Calculated properties

gaseous GaH3(SMe2), name: (dimethyl sulfide)trihydridogallium | CCSD(T)//ωB97X-D3(BJ) (remark: not checked against measurements; DFT may falsely share the charge between the ion's pieces) | adiabatic ionization energy (the cation is in loosely held pieces) 8.77 eV